First-principles data

## clean monoclinic HfO2(-111) surface, ligand transfer O* + CF4 → O-CF3* + F*, which hands F to a top Hf atom (originally bonded to 6 O), lateral cell area of 1.31 nm²
transition-state theory on HSE06-D3(BJ)//r2SCAN+rVV10 results
remark: not checked against measurements
common logarithm of the reaction frequency per free site in s⁻¹ at 150 °C, gas supplied at 1 Torr: -21.8
common logarithm of the reaction frequency per free site in s⁻¹ at 250 °C, gas supplied at 1 Torr: -17.2
common logarithm of the reaction frequency per free site in s⁻¹ at 350 °C, gas supplied at 1 Torr: -14.0
log10 of the rate constant (s⁻¹) from the adsorbed state at 150 °C: -14.2
log10 of the rate constant (s⁻¹) from the adsorbed state at 250 °C: -9.2
log10 of the rate constant (s⁻¹) from the adsorbed state at 350 °C: -5.7

## silicon (Si) [Fd-3m], ordered Se-for-Si substitution (1 per 16 Si sites), cell formula Si15Se, SG F-43m, charge 0, tensile axis [111], other σ_ij = 0
PBEsol results
true tensile stress at 15% strain: 14.7 GPa
true tensile stress at 17.5% strain: 15.1 GPa
true tensile stress at 20% strain: 14.7 GPa

## Si dangling bond with two N and one O back bonds near the Si(001)/Si2N2O interface, 3.4 Å into the amorphous Si2N2O from interface 2, total charge 0, reaction: Si-H + NH3 → Si-NH2 + H2
r2SCAN+rVV10 results
remark: one path at one site in one model; the bonds that change differ from those named; not checked against measurements
initial-state energy relative to the isolated neutral passivated site and gas-phase NH3: 0.23 eV
E_TS − [E(neutral passivated site) + E(NH3, gas)]: 2.56 eV
energy of the final configuration relative to an isolated uncharged passivated centre and one NH3 molecule in vacuum: 1.61 eV

## benzene adsorbed on bare Ir(111), non-dissociative adsorption, θ = 0.98 nm⁻²
vdW-DF2 results
remark: the same calculation in r2SCAN+rVV10 missed its lab check
E_ads (negative for stable adsorption): -0.26 eV